DFT results

When La4As3 (I-43d) is calculated with r²SCAN+rVV10, the volume is 27.6 Å³/atom.